O vacancy near the o-HfO<sub>2</sub>(100)/a-SiO<sub>2</sub> interface, 0.3 Å from interface 1, on the orthorhombic HfO<sub>2</sub> side | r²SCAN (remark: one site in one model; the same calculation in HSE06 missed its lab check) | E(+2/0) − E<sub>v</sub>, orthorhombic HfO<sub>2</sub>: 2.94 eV | E(0/-1) − E<sub>v</sub>, orthorhombic HfO<sub>2</sub>: 4.18 eV | E(-1/-2) − E<sub>v</sub>, orthorhombic HfO<sub>2</sub>: 4.34 eV